Calculated properties

(0001) YI₃ surface [R3̄] by r2SCAN+rVV10 -> γ_surf 0.10 J/m2
LaPtGe [I4₁md] by the RPA on formation and cohesion (on r2SCAN's orbitals) -> energy of formation from the elements within the RPA -1.077 eV per atom
cooperite (PtS) by hybrid DFT (HSE06) -> calculated VBM–CBM gap 1.66 eV; vs lab value: optical gap = 0.8 eV (298 K)
ScMoO₂ [C2/c] by spin-polarised G₀W₀@HSE06 -> HSE06+G0W0 offset of the lowest empty d level above the conduction band minimum 1.05 eV